Calculated properties

Compound	Symmetry	Case	Theory	Energy of the cheapest swap of two unlike atoms [eV]
cubic Co3 Ru1 Sc4	Im-3m	elements: metals	DFT-r2SCAN	-0.07
monoclinic Ag2 Ga1 Te3	Cc	-	DFT-r2SCAN	0.21
tetragonal Ag2 Sn1 Te4 Zn1	I-4	-	DFT-r2SCAN	0.34
L12 Zr<sub>3</sub>Al	-	-	DFT-r2SCAN	1.53
monoclinic Ag2 Ge1 Hg1 S2 Se2	C2	-	DFT-HSE06	0.16
hexagonal Mn6 Sn6 Zr1	P6/mmm	-	DFT-r2SCAN	1.60
Ge2Te2Se	Cmc21	-	r²SCAN+rVV10	0.61
tetragonal Ag4 Se5 Sn1	I4/m	-	r²SCAN+rVV10	0.14
Cu2MgGeSe4	I-4	-	DFT-HSE06	0.20
Mo3Al2Si4	C2	-	DFT-r2SCAN	0.04
orthorhombic Si5 V6	Ibam	-	DFT-r2SCAN	2.97
tetragonal Cu1 La1 Ni1 Si2	I-4m2	-	DFT-r2SCAN	-0.17